Simulation summary

We ran transition-state theory on rev-vdW-DF2//r²SCAN+rVV10 on TiCl4 adsorbed on a full inhibitor layer of bis(dimethylamino)dimethylsilane (bound by SiMe2(NMe2)2 → SiC6H17N2* + ½ H2; 1.9 per nm²) on clean (0001) facet of Ru (1.57 nm² slab cell, gas phase at 10 Pa) (remark: not checked against measurements; it binds more strongly between the inhibitors; the adsorbed precursor is ionized, so this holds only at about one per cell; with estimated vibrations) and found that its log₁₀ of the equilibrium fractional surface coverage of the undissociated molecule at 250 °C, reactions excluded is -5.4. We ran HSE06 on O vacancy with 2 added H atoms near the amorphous HfO2/amorphous InGa3Zn2O8 interface (at a depth of 2.0 Å in amorphous HfO2 from interface 1) (remark: one site in one model; includes a wider rearrangement of the stack; a lower structure may be missing; the passivant doesn't stay bonded at the defect; not checked against measurements) and found that its passivation energy with respect to molecular H2 for EF at midgap of amorphous InGa3Zn2O8 (exothermic < 0) is -3.85 eV. We ran PBE0-D3(BJ)//ωB97X-D3(BJ) on the reactant complex of the gas-phase protolysis NiCp2 + HCOOH → Ni(HCOO)Cp + CpH (in the S = 1 spin state) (remark: not checked against measurements) and found that its enthalpy relative to the separated reactants at 298 K is -17.9 kJ/mol. When a single Cu adatom on Ta(110) with Pt in a quarter of its top layer is calculated with transition-state theory on RPBE with r²SCAN+rVV10's prefactor (remark: not checked against measurements; the added element's arrangement is assumed), the single-path hopping rate in the most favourable direction at 25 °C is 3.2e+06 s⁻¹, the single-path hopping rate in the most favourable direction at 100 °C is 4.9e+07 s⁻¹, the single-path hopping rate in the most favourable direction at 250 °C is 1.1e+09 s⁻¹ and the single-path hopping rate in the most favourable direction at 400 °C is 6.1e+09 s⁻¹.